Simulation summary

hybrid DFT (HSE06) gives a Ge-for-Si substitution (Ge$_{Si}$) (next to 2 C) in Si$_4$C (I4$_1$/amd, No. 141) (1 out of 40) a density of states N(E) averaged over approximately E$_F$ ± 0.4 eV of 0.046 states/eV per atom.
hybrid DFT (HSE06) gives a Si-for-Al substitution (Si$_{Al}$) (4-fold site) in Y$_2$Cu$_4$GaAl$_3$ (C222, No. 21) (1 out of 9) a ΔE$_{sub}$ of 0.02 eV.